[optB88-vdW] quartz-type GeO2: theoretical E_g = 3.41 eV; vs expt.: band gap 6.6 eV (hexagonal, quartz type)
[DFT (LDA)] MgCdI4 (space group C2/m), 2D sheet, 2 layers thick: theoretical E_g = 2.22 eV
[PBE+D2] hexagonal GeSb2Te4: theoretical smallest valence-to-conduction band gap at the same k-point = 0.243 eV
[MACE-MPA-0 (machine-learned potential)] MgCdZnTe3 (space group P3m1), (11-20) surface plane, film 9.1 angstroms in thickness: surface energy = 0.20 J/m^2
[LDA+U] SrCuO2 (space group Cmcm), (001) surface plane, film 8.0 angstroms in thickness: VBM depth below vacuum = 4.58 eV
[rSCAN] zincblende SiGe (space group F-43m), (110) surface plane, slab thickness 15.7 Å, H-passivated: VBM depth below vacuum = 4.62 eV
[DFT-PBE] InGaSb2 (space group P3m1), (11-20) surface plane, film 9.1 angstroms in thickness: theoretical E_g = 0.93 eV; vs expt.: bulk Ga0.5In0.5Sb (alloy, F-43m): band gap 0.43 eV
[DFT (LDA)] InGaBi2 (space group P-4m2): cell volume per atom = 26.9 Å3/atom
[DFT-PBE] Ni3Sn4 (space group C2/m), (001) surface plane, film 5.1 angstroms in thickness: electron work function = 4.35 eV
[PBEsol+D3(BJ)] CaSi2, (11-20) film, about 12 Å thick, with La for the outermost Ca: electron work function = 3.77 eV
[DFT-PBE] WCrGe2Si2 (space group Amm2): unit cell dimension a = 4.570 Å, cell length b = 4.573 Å, c lattice constant = 7.959 Å, ρ_calc = 8.730 g/cm³, average distance from each atom to its closest neighbor = 2.590 Å, shortest nearest-neighbor distance = 2.563 Å
[AM05] WAs (space group I41md), (110) surface, 7.1 Å film: density of states within about 0.2 eV of the Fermi energy = 0.583 states/eV per atom
[DFT-PBE] PbPd2As2 (space group P4/nmm), (100) surface plane, film 8.8 angstroms in thickness: density of states within about 0.2 eV of the Fermi energy = 0.546 states/eV per atom
[revPBE] NiAg (space group P-6m2) (remark: doubtful): net magnetic moment μ = 0.19 μ_B/atom
[SevenNet-l3i5+D3(BJ) (machine-learned potential)] Ga7AlAs8 (space group Pm), neutral arsenic vacancy (V_As) (site 5 of 6), supercell size: 32 atoms, reference: pure elements: formation energy E_f = 2.71 eV
[DFT-PBE] AgAsO2 (space group C2), (001) surface plane, film 18.9 angstroms in thickness: EA = 2.79 eV
[LAK] AlN (space group F-43m), (110) surface, 6.2 Å film: VBM depth below vacuum = 5.93 eV; vs expt.: AlN (P63mc): ionisation energy 9.5 eV (air-exposed epitaxial film, unchanged after sputter and anneal, synchrotron ARUPS)
[GFN1-xTB (tight binding)] SnSi7 (space group R3), gallium substituting for tin (Ga_Sn), site fraction 1/4: theoretical energy separation between the highest filled and lowest empty states = 0.000 eV
[DFT-r2SCAN] Cd2Zn3S4Se (space group R3m), arsenic substituting for sulfur (As_S) (site 1 of 4), dopant: As, 25% (remark: doubtful): total spin magnetic moment of the cell = 0.306 Bohr magnetons, largest local magnetic moment (spin contribution) = 0.134 Bohr magnetons
[PBE+D3(BJ)] Sn2S3Se (space group Pm), 2D sheet, layer number N = 1 (remark: doubtful): EA = 5.33 eV
[DFT-r2SCAN] B20 NiSi (space group P213), (001) surface plane, film 6.7 angstroms in thickness: density of states within about 0.2 eV of the Fermi energy = 0.353 states/eV per atom
[optB88-vdW] WMoO6 (space group P4mm), neutral oxygen vacancy (V_O) (next to 1 Mo), supercell of 32 atoms (remark: doubtful): total spin magnetic moment of the cell = 0.444 Bohr magnetons, largest local magnetic moment (spin contribution) = 0.145 Bohr magnetons
[r2SCAN+SOC] Hf3Zr2N5 (space group R-3m) (remark: doubtful: it includes the strain energy of another functional's geometry): formation energy = -1.91 eV per atom
[DFT-PBEsol] HfTiN (space group Cmmm): formation energy = -1.43 eV per atom
[DFT-PBEsol] GaAlSb2 (space group R3m), (11-20) surface plane, film 8.8 angstroms in thickness: EA = 4.06 eV
[DFT (LDA)] TiSSe (space group P3m1): density of states within about 0.2 eV of the Fermi energy = 0.260 states/eV per atom, mean magnitude of the group velocity on the Fermi surface = 3.932 10⁵ m/s
[PET-OMat-S (machine-learned potential)] Pb3CdS4 (space group R-3m): bulk modulus B_0 = 56 GPa
[WC] Pb2SSe (space group P4/mmm), (110) surface plane, film 6.0 angstroms in thickness: EA = 3.08 eV
[PET-OMAD-S (machine-learned potential)] ZrSi2 (space group Cmcm), neutral silicon vacancy (V_Si) (next to 4 Si and 4 Zr), in the silicon-rich limit, using a cell of 30 atoms: formation energy E_f = 1.96 eV
[DFT (LDA)] InGaSe2 (space group Pm), 2D sheet, 2 layers thick: VBM depth below vacuum = 5.66 eV
[HSE06@PBE] 2H-GaP, (11-20) surface plane, film 9.6 angstroms in thickness: VBM depth below vacuum = 5.90 eV; vs expt.: GaP (F-43m): ionisation energy 5.83 eV (photothreshold)
[DFT-PBEsol] NaSb2 (space group Fd-3m), neutral antimony vacancy (V_Sb), in the antimony-rich limit, using a cell of 48 atoms (remark: doubtful: the cell's symmetry or starting geometry may have kept it from a lower structure): formation energy E_f = 0.74 eV